First-principles data

Ti₂V₃Pd (space group R-3m) / MACE-MPA-0 (machine-learned potential) / elastic constant C44 54.46 GPa / Poisson's ratio (Hill average) 0.369 / longitudinal speed of sound in a polycrystal 5.967 km/s / transverse speed of sound in a polycrystal 2.719 km/s / elastic Debye temperature 368.9 K
BaPtSi₃ (space group I4mm) / r²SCAN / density 7.016 g/cm³ / mean distance to the nearest neighbour 2.651 Å / lattice constant a 4.422 Å / lattice constant c 10.09 Å / mean distance from the Si site to its first shell of neighbours 2.562 Å [measured: a = 4.409, c = 10.013 Å (BaNiSn3 type)]